DFT results

Task: estimate the r2SCAN meta-GGA result for In2GaAlP4 (Cm) (-3.6% biaxial strain in the (100) plane) (remark: without LO-TO splitting).
Answer: top optical phonon 441 cm⁻¹

Q: What does DFT (PBEsol) give for tetrataenite (NiFe) (remark: without LO-TO splitting)?
A: The top optical phonon is 301 cm⁻¹.

Q: What does HSEsol give for Ca2ScRuO6 (Fm-3m) (remark: not the ground state; without LO-TO splitting)?
A: The top optical phonon is 916 cm⁻¹.

Task: estimate the DFT (PBEsol) result for the barium magnesium antimonide Ba2MgSb2 (Cmc2_1) (remark: without LO-TO splitting).
Answer: top optical phonon 234 cm⁻¹

Q: What does r2SCAN meta-GGA give for Ta2NbSiC4 (P3m1) (remark: without LO-TO splitting)?
A: The top optical phonon is 728 cm⁻¹.

Task: estimate the PET-MAD-S 1.6+D3(BJ) (machine-learned potential) result for Be2Cd2Se3S (Cm) (remark: without LO-TO splitting).
Answer: top optical phonon 525 cm⁻¹

Q: What does r2SCAN meta-GGA give for the Sr-Ca-Pt-Zn compound SrCaPt3Zn (R3m) (uniaxial strain ∥ [1-100]: -1.5%) (remark: without LO-TO splitting)?
A: The top optical phonon is 219 cm⁻¹.

Q: What does r2SCAN meta-GGA give for the Hf-Mn compound Hf4Mn (I4/m) (with the lattice vectors of Ta4Mn) (remark: without LO-TO splitting)?
A: The top optical phonon is 258 cm⁻¹.

Q: What does r2SCAN meta-GGA give for the Mg-Hf-Au compound MgHfAu2 (Fm-3m) (remark: without LO-TO splitting)?
A: The top optical phonon is 238 cm⁻¹.

Task: estimate the r2SCAN meta-GGA result for the sodium rubidium thallium bromide NaRb2TlBr6 (R-3) (with the lattice vectors of NaRb2TlCl6) (remark: without LO-TO splitting).
Answer: top optical phonon 256 cm⁻¹

Task: estimate the DFT (PBEsol) result for InAl3N3As (Pm) (under 4 GPa) (remark: without LO-TO splitting).
Answer: top optical phonon 727 cm⁻¹

Q: What does vdW-DF-cx give for AgTeF6 (Fm-3m) (remark: without LO-TO splitting)?
A: The top optical phonon is 452 cm⁻¹.

Q: What does r2SCAN+D3(BJ) give for gallium niobate (Cmcm) (remark: without LO-TO splitting)?
A: The top optical phonon is 918 cm⁻¹.

Q: What does r2SCAN meta-GGA give for the Co-Sn compound Co2Sn3 (P-3m1) (remark: without LO-TO splitting)?
A: The top optical phonon is 224 cm⁻¹.

Q: What does DFT (PBEsol) give for the beryllium cadmium zinc telluride BeCd2ZnTe4 (R3m) (remark: without LO-TO splitting)?
A: The top optical phonon is 465 cm⁻¹.

Task: estimate the PET-OMAD-S (machine-learned potential) result for Zr4CN3 (Pmmm) (remark: without LO-TO splitting).
Answer: top optical phonon 585 cm⁻¹

Q: What does HSEsol give for the hafnium zirconium carbide Hf2Zr2C (P-3m1) (remark: without LO-TO splitting)?
A: The top optical phonon is 591 cm⁻¹.

Q: What does r2SCAN meta-GGA give for Pb3S2Se (C2/c) (biaxially strained by -0.8% in the (001) plane) (remark: without LO-TO splitting)?
A: The top optical phonon is 212 cm⁻¹.

Task: estimate the GFN1-xTB (tight binding) result for Ga5AlP4As2 (P3m1) (+2% strain along [11-20], no Poisson relaxation) (remark: without LO-TO splitting).
Answer: top optical phonon 379 cm⁻¹

Task: estimate the SevenNet-l3i5+D3(BJ) (machine-learned potential) result for Y2SeO5 (Aem2) (on the lattice of Bi2SeO5) (remark: without LO-TO splitting).
Answer: top optical phonon 796 cm⁻¹

Task: estimate the MACE-MPA-0 (machine-learned potential) result for the Y-Ni-Al compound YNiAl5 (P4/mmm) (remark: without LO-TO splitting).
Answer: top optical phonon 355 cm⁻¹

Task: estimate the DFT (PBEsol) result for the Ni-Au-Sn compound Ni5AuSn6 (R-3) (biaxially strained by -1.5% in the (0001) plane) (remark: without LO-TO splitting).
Answer: top optical phonon 251 cm⁻¹

Task: estimate the PET-OMAD-S+D3(BJ) (machine-learned potential) result for CdPSeS2 (C2/m) (remark: without LO-TO splitting).
Answer: top optical phonon 552 cm⁻¹

Task: estimate the r2SCAN meta-GGA result for Cs3TeF (Pm-3m) (remark: without LO-TO splitting).
Answer: top optical phonon 165 cm⁻¹